ferroelectric orthorhombic hafnia, Mg-for-Hf substitution complexed with a La-for-Hf substitution, charge 0, spin 1/2, about C1 symmetry, nucleus: Hf with 7 O at 2.02 to 2.25 Å, 4.59 Å from the atom with the most spin; PBEsol on HSE06 geometries (remark: the electron may be partly the host's own; the isotropic part lacks core polarization); isotropic component of the ¹⁷⁷Hf hyperfine tensor 3.97 MHz; axial part (A∥ − A_iso)/2 of the ¹⁷⁷Hf hyperfine tensor 1.64 MHz
C (Fd-3m), Mg on C's site next to S on C's site, charge -1, spin 1/2, about Cs symmetry, nucleus: S with 3 C at 1.71 to 1.84 Å and 1 Mg at 2.12 Å, part of the defect and with the most spin; PBEsol on HSE06 geometries (remark: this charge is never the stable one; probably depends on the cell's size); spin density integrated over the atom's Voronoi cell 0.170 electrons
HfO2 (polar orthorhombic Pca2₁) doped with Gd on 6.25% of the cation sublattice and charge-balanced by vacancies on 1.56% of O sites, (111) film with εxx = εyy = +1% in the film plane, one Hf30Gd2O63 SQS supercell, homogeneous reversal via space group Pbcm, O atoms traversing the cation planes; r2SCAN+rVV10; mean anion displacement relative to the cations 0.721 Å; effective charge of an anion over its travel -2.04 e
interstitial O near the a-ZrO2/a-Al2O3 interface, site in a-Al2O3 at 5.1 Å from interface no. 2, bound to 2 O in the +2 state and to 3 Al in the -2 state; r²SCAN (remark: one site in one model; the defect moves or rebonds away from this site; its depth differs with its charge; the same calculation in HSE06 missed its lab check); effective correlation energy U_eff at charge state +1 -0.22 eV; effective correlation energy U_eff at charge state 0 1.06 eV
diamond cubic Si (Fd-3m), Se on Si's site next to interstitial Ni, in its lowest form at each charge; DD-r2SCAN; (2+/1+) double donor level above the valence band 0.36 eV; d(ET − EV)/dp, +2/+1 level -4 meV/GPa; ∂(E_CBM − ε(+2/+1))/∂P -13 meV/GPa
gaseous SbMe2Ph, name: dimethyl(phenyl)antimony; G0W0@ωB97X-D3(BJ)//ωB97X-D3(BJ) (remark: not checked against measurements); IE of occupied level 8, numbered from the top with degenerate levels merged 13.8 eV; IE of occupied level 9, numbered from the top with degenerate levels merged 14.2 eV; IE of occupied level 10, numbered from the top with degenerate levels merged 14.5 eV; IE of occupied level 11, numbered from the top with degenerate levels merged 15.1 eV; IE of occupied level 12, numbered from the top with degenerate levels merged 16.3 eV; IE of occupied level 13, numbered from the top with degenerate levels merged 17.4 eV
SiH4(ads) → SiH3(ads) + H(ads) on Si-terminated CoSi2(111), iPr-dad-precovered at 0.7 nm⁻², 1.49 nm² cell, iPr-dad: 1,4-diisopropyl-1,4-diazabutadiene; optB88-vdW//rev-vdW-DF2 (remark: the same calculation in rev-vdW-DF2 missed its lab check on clean surfaces' barriers; DFT didn't follow the whole path); forward barrier Ea,fwd, referenced to the adsorbed reactant 0.44 eV; reverse activation energy relative to the separately adsorbed products 1.30 eV; energy of the activated complex relative to the reactant in the gas phase 0.10 eV
amorphous InGaZnO4 with 6.9 OH per nm², band of the O-H stretch of OH bonded to Ga (one mode per cell) at the reacting site before the step O-H* + O-AlMe2* → (O)2AlMe* + CH4 (earlier: AlMe3 monomer binds at O-H and loses Me as CH4), 1.2 nm² cell; PBEsol (remark: not checked against measurements; one small patch, and a learned potential made the glass; rough, from few k-points); integrated IR absorption intensity per cell, summed over both in-plane polarisations 47 km/mol
Co adatom on Ir(110); transition-state theory on RPBE with PBEsol's prefactor (remark: the same calculation in r2SCAN+rVV10 missed its lab check on barriers); single-path hopping rate in the second most favourable direction at 25 °C 1.3e-07 s⁻¹; single-path hopping rate in the second most favourable direction at 100 °C 0.00095 s⁻¹; single-path hopping rate in the second most favourable direction at 250 °C 24 s⁻¹; single-path hopping rate in the second most favourable direction at 400 °C 6600 s⁻¹
CH3OH* → CH2OH* + H* on Mo(321) precovered with 2.7 CH2CHCH2/nm², 1.11 nm² surface supercell; harmonic transition-state theory on optB88-vdW//rev-vdW-DF2 (remark: the same calculation in rev-vdW-DF2 missed its lab check on clean surfaces' barriers; the layer rearranges into a higher form than its reference, and a lower one may exist); log10 of the forward rate constant in s⁻¹ at 200 °C 5.2; log10 of the forward rate constant in s⁻¹ at 300 °C 6.5; log10 of the forward rate constant in s⁻¹ at 400 °C 7.4; 300 °C reverse rate constant per site at unit coverages, log10(k/s⁻¹) 1.3
bulk InP (F-43m) in which 3.12% of the indium sites are occupied by lead (impurity density 6.1×10²⁰ cm⁻³), without spin-orbit coupling, r2SCAN+rVV10 cell size and shape kept as before doping, periodically spaced neutral dopants; LAK on r2SCAN geometries (remark: not checked against measurements; its carriers are neither clearly free nor bound; the conduction band edge is ill-defined); shift due to doping of the lowest-lying minority-spin state of the split conduction band minimum (CBM) -0.339 eV; spectral weight carried by the lowest level split from the bottom of the conduction band, for minority spin 45 %; doping-induced conduction-band-edge shift ΔEc for the second-lowest split component (minority spin) 0.168 eV; spectral weight of the second-lowest-energy component of the split conduction band minimum in the minority-spin channel 52 %
wurtzite Al0.75Sc0.25N with Si on 2.08% of the cation sites and C on 2.08% of the anion sites, stress-free, one quasi-random Al35Sc12SiCN47 cell, uniform polarization reversal through the layered hexagonal structure; r2SCAN+rVV10; mean anion displacement relative to the cations 1.087 Å; effective charge of an anion over its travel -3.03 e
orthorhombic titanium disilicide (Cmcm, orthorhombic), Au-for-Si substitution, lowest-energy inequivalent site; optB86b-vdW on r2SCAN geometries (remark: not checked against measurements); heat of solution of gold (references: bulk Au and bulk Si) 0.21 eV
monoclinic zirconium dioxide (P2_1/c, monoclinic), Si-for-Zr substitution complexed with a C-for-O substitution, most favourable atomic arrangement for each defect charge; HSE06 (remark: not checked against measurements); change in defect formation energy at -1.5% volumetric strain under hydrostatic deformation, charge state -2, Fermi level at the VBM 178 meV; change in defect formation energy at +1.5% volumetric strain under hydrostatic deformation, charge state -2, Fermi level at the VBM -118 meV; E_form(ε_biax = -2%) − E_form(ε_biax = 0), (001) plane, q = -2, EF = EV 81 meV; E_form(ε_biax = +2%) − E_form(ε_biax = 0), (001) plane, q = -2, EF = EV -123 meV; ΔE^f (q = -2, EF = Ev, σ ∥ [100], ε = -1%) 105 meV; ΔE^f (q = -2, EF = Ev, σ ∥ [100], ε = +1%) -89 meV
a bilayer of α-In2Se3-type Al2Se3 (fourfold side down) in AbBcA BaAcB stacking, sites lettered from the bottom, anions in capitals; HSE06 on r2SCAN+rVV10 geometries (remark: not checked against measurements); valence band maximum at 0.24 of the way from Γ to M relative to the upper vacuum level -7.111 eV; VBM weight on layer 1 from the bottom 0.00 %; VBM weight on layer 2 from the bottom 100 %; M-point conduction-band minimum (CBM) measured from the upper-surface vacuum level -6.661 eV; layer-projected weight of the conduction band minimum (CBM) on layer 1 from the bottom 99 %; layer-projected weight of the conduction band minimum (CBM) on layer 2 from the bottom 1 %
zinc(II) oxide, Zn vacancy complexed with a S-for-O substitution, charge -1, spin 1/2, about Cs symmetry, nucleus: Zn with 4 O at 1.90 to 2.03 Å, 4.14 Å from the atom with the most spin, mean of 2 alike; HSE06 (remark: this charge is never the stable one; the isotropic part lacks core polarization); a_iso(⁶⁷Zn) -3.91 MHz; axial component (A∥ − A_iso)/2 of the ⁶⁷Zn hyperfine tensor -0.32 MHz